Calculated properties

Compound & Space group & Case & Functional & Result \\
\hline
orthorhombic Cu3SbSe4 & Pmm2 & - & HSE & N(E) within ~0.4 eV of EF 0.343 states/eV per atom \\
trigonal PtTiNb2S8 & P3m1 & - & r2SCAN-L & N(E) within ~0.4 eV of EF 0.392 states/eV per atom \\
tetragonal La2Pd3AgGe4 & P-4m2 & point defect V_{Pd} (q = 0) (4-fold site), cell size N_atoms = 30 & r²SCAN & N(E) within ~0.4 eV of EF 0.453 states/eV per atom \\
tetragonal La2Ir4InAs3 & P-4m2 & point defect Ge_{As} (8-fold site), 1/12 substitution & HSE & N(E) within ~0.4 eV of EF 0.365 states/eV per atom \\
hexagonal CaCu2Zn9 & P6/mmm & - & r²SCAN & N(E) within ~0.4 eV of EF 0.239 states/eV per atom \\
Ag2NiGaF8 & Cmmm & Pd substituting for Ag, 1 in 4 & GGA-PBEsol & N(E) within ~0.4 eV of EF 0.466 states/eV per atom; DOS spin polarization near EF -12.82 %; M_tot per cell 1.521 μB; maximum site-projected spin moment 1.602 μB \\
Ti2TlC MAX phase & - & - & HSE & N(E) within ~0.4 eV of EF 0.246 states/eV per atom \\
rhombohedral AlSnS2 & R-3m & - & GGA-PBEsol & N(E) within ~0.4 eV of EF 0.208 states/eV per atom \\
Ti5Ga2N3 & R-3m & Sn substituting for Ti (site 3 of 3), 5% Sn & r²SCAN & N(E) within ~0.4 eV of EF 0.434 states/eV per atom \\
trigonal Ti2Ru2NiAl & P3m1 & point defect V_{Ru} (q = 0) (next to 2 Al, 3 Ni, 3 Ru and 6 Ti), cell size N_atoms = 36 & GGA-PBEsol & N(E) within ~0.4 eV of EF 0.726 states/eV per atom \\
orthorhombic Sr2RhPd3In4 & C222 & point defect Hg_{In} (site 2 of 3), 1/12 substitution & mBEEF & N(E) within ~0.4 eV of EF 0.479 states/eV per atom \\
Co5Ag3 & P3m1 & - & WC & N(E) within ~0.4 eV of EF 0.942 states/eV per atom; DOS spin polarization near EF -65.92 %; maximum site-projected spin moment 1.760 μB \\
fluorite-type CoSi2 & Fm-3m & Sb substituting for Co, 1 in 8 & HSE & N(E) within ~0.4 eV of EF 0.158 states/eV per atom \\
Mg3La4Ag & P4/mmm & neutral La vacancy (8-fold site), 32-atom cell & optPBE-vdW & N(E) within ~0.4 eV of EF 1.151 states/eV per atom \\
D0c Pt3Al & - & point defect Pd_{Al}, 1/8 substitution & r2SCAN+rVV10 & N(E) within ~0.4 eV of EF 0.709 states/eV per atom \\
AlB2-type VB2 & P6/mmm & Ta substituting for V, 1 in 8 & BEEF-vdW & N(E) within ~0.4 eV of EF 0.419 states/eV per atom \\